CaIn2Ga2 (P-3m1)
functional: HSE
density of states within about 0.2 eV of the Fermi level: 0.301 states/eV per atom

Rb6OTe2 (P-3m1, #164)
functional: GGA-PBEsol
mean electron mass: 0.25 m_e